[PBE+D3(BJ)] NbSnS2Se2 (P2/m), two-dimensional (2D) nanosheet, thickness 1 layer (remark: doubtful: the cell's symmetry or starting geometry may have kept it from a lower structure): mean distance to the nearest neighbour = 2.538 Å
[DFT-PBEsol] MnCo2Ge (Fm-3m), (110) surface, 6.0 Å film: mean distance to the nearest neighbour = 2.385 Å, distance between the film's outermost nuclei = 4.145 Å, shortest distance between two atoms = 2.306 Å
[rev-vdW-DF2] GeGaSbTe4 (R3m), sheet, 2 layers: mean distance to the nearest neighbour = 2.914 Å, height between the outermost atoms = 23.79 Å, mean spacing of the layers = 13.29 Å
[DFT-PBEsol] (100) Si3C2Ge surface (I-4m2), film thickness 8.1 Å: mean distance to the nearest neighbour = 1.950 Å, distance between the film's outermost nuclei = 8.021 Å, shortest distance between two atoms = 1.806 Å
[DFT-PBE] (010) Fe3CoPdNi surface (Amm2), film thickness 5.6 Å: mean distance to the nearest neighbour = 2.488 Å, distance between the film's outermost nuclei = 3.916 Å, shortest distance between two atoms = 2.409 Å
[DFT-PBEsol] (100) MgSc2Ga2 surface (P4/mbm), film thickness 10.9 Å: mean distance to the nearest neighbour = 2.725 Å, distance between the film's outermost nuclei = 9.541 Å, shortest distance between two atoms = 2.538 Å
[DFT-PBEsol] (11-20) RhCo surface (R-3m), film thickness 7.8 Å: mean distance to the nearest neighbour = 2.449 Å, distance between the film's outermost nuclei = 6.413 Å, shortest distance between two atoms = 2.371 Å
[DFT-PBEsol] galena (PbS) (Fm-3m), (001) surface, 11.8 Å film: mean distance to the nearest neighbour = 2.720 Å, distance between the film's outermost nuclei = 8.752 Å, shortest distance between two atoms = 2.713 Å
[PBE+D3(BJ)] Cd2SbPS6 (Cm), sheet, 2 layers: mean distance to the nearest neighbour = 2.301 Å, height between the outermost atoms = 10.12 Å, mean spacing of the layers = 6.582 Å
[DFT-PBEsol] ZnNiTe2 (P-3m1), (10-10) surface, 11.0 Å film: mean distance to the nearest neighbour = 2.618 Å, distance between the film's outermost nuclei = 9.791 Å, shortest distance between two atoms = 2.585 Å
[DFT-PBE] SrCaSTe (R3m), (11-20) surface, 8.8 Å film: mean distance to the nearest neighbour = 2.864 Å, distance between the film's outermost nuclei = 7.255 Å, shortest distance between two atoms = 2.741 Å
[DFT-PBE] (001) CoNi2Si6 surface (Immm), film thickness 22.9 Å: mean distance to the nearest neighbour = 2.318 Å, distance between the film's outermost nuclei = 21.02 Å, shortest distance between two atoms = 2.264 Å
[DFT-PBE] (100) LiTiO2 surface (I4_1/amd), film thickness 4.1 Å: mean distance to the nearest neighbour = 1.955 Å, distance between the film's outermost nuclei = 2.435 Å, shortest distance between two atoms = 1.873 Å
[DFT-PBEsol] (110) WMoSi4 surface (Cmme), film thickness 3.9 Å: mean distance to the nearest neighbour = 2.400 Å, distance between the film's outermost nuclei = 3.881 Å, shortest distance between two atoms = 2.342 Å
[DFT-PBE] SnGeO4 (P21/c), (001) surface, 9.9 Å film: mean distance to the nearest neighbour = 1.903 Å, distance between the film's outermost nuclei = 9.512 Å, shortest distance between two atoms = 1.809 Å
[DFT (r2SCAN)] (010) YSc2InAlN5 surface (Imm2), film thickness 9.2 Å: mean distance to the nearest neighbour = 2.183 Å, distance between the film's outermost nuclei = 7.085 Å, shortest distance between two atoms = 2.020 Å